Simulation summary

BiSiSe₃ (space group R3̄, rhombohedral)
functional: r2SCAN+rVV10
average volume per atom: 27.4 Å³/atom

o-hafnium(IV) oxide (space group Pca2₁, orthorhombic), interstitial H atom complexed with Ta incorporated on the Hf sublattice
functional: DFT-HSE06
remark: some electrons of Ta_Hf–H_i(-5) may be the host's own
net spin magnetic moment ms at defect charge -5: 1 Bohr magnetons

Mn₃O₅B (space group Pbam, orthorhombic), (001) surface plane, outermost layer Mn₃O₆B₂, subsurface Mn₃O₄, from the bulk band edges
functional: r2SCAN+U
CBM depth below vacuum: 4.10 eV

YNiGe3 (space group Cmmm), (131) surface, ending in NiGe3 over 2 Y
functional: DFT-r2SCAN
vacuum work function: 4.05 eV

BiMg2VO6 (space group Cmcm), (110) surface, ending in MgO over 2 O
functional: DFT-r2SCAN
perpendicular relaxation of the outermost magnesium atoms away from the slab's central plane: -0.21 angstrom
perpendicular relaxation of the outermost oxygen atoms away from the slab's central plane: 0.05 angstrom

C (space group Fd-3m), B migration by the interstitial mechanism, diamond-cubic, charge -1, unpaired electrons: 2
functional: DFT-HSE06
three-dimensional migration energy: 4.07 eV

ZnCu₂SiTeS₃ (space group Cm, monoclinic), Li incorporated on the Zn sublattice, in the growth limit that most favours this defect
functional: r2SCAN with HSE06 band edges
formation energy in the 0 charge state with the Fermi level at the valence band maximum: 0.61 eV
formation energy in the -1 charge state with the Fermi level at the valence band maximum: 0.72 eV

CoMnO4 (space group Pmc21)
functional: r2SCAN+U+rVV10
monolayer total magnetic moment: 4 μB per formula unit
monolayer thickness t (top to bottom atomic plane): 1.90 angstrom
layer strain upon isolation from the bulk: -0.2 %
interlayer distance in the bulk crystal: 4.38 angstrom
d_min (interlayer, atom to atom): 2.98 angstrom